formula, case, functional, remark, result
the gas-phase ion-pair formation e⁻ + XeF2 → XeF⁺ + F⁻ + e⁻, -, ωB97M-V//ωB97X-D3(BJ), not checked against measurements, thermochemical threshold energy at 0 K 9.39 eV
β-Si3N4(0001) with 6.0 Si-H and 6.0 NH per nm², "recoil ejection of NH from the surface, kick along the outward normal to the group NH as a whole, which has 2 N-Si bonds to the surface and whose N lies 1.22 Å below the highest atom, 1.50 nm² cell at 0 K", r²SCAN+rVV10 on r²SCAN geometries, not checked against measurements, frozen-atom removal energy (to take neutral NH far away with every atom frozen) 7.49 eV
"aqueous conversion of [Hf(NO2)(OH)3(H2O)2] (distorted octahedral, singlet, ligand bound by 1 O) to [Hf(NO2)(OH)3(H2O)3] (pentagonal bipyramidal, singlet, ligand bound by 1 N)", "balanced by liquid water; ligand, in any protonation state: nitrite", LC-ωPBE-D3(BJ)/SMD//B3LYP-D4 with no outer waters, not checked against measurements, standard Gibbs energy change at 25 °C 38.6 kJ/mol
"dissociative (e,2e) ionization of gas-phase Zn(SH) to Zn⁺ and neutral SH", -, CCSD(T)//ωB97X-D3(BJ), not checked against measurements, thermochemical threshold energy at 0 K 10.59 eV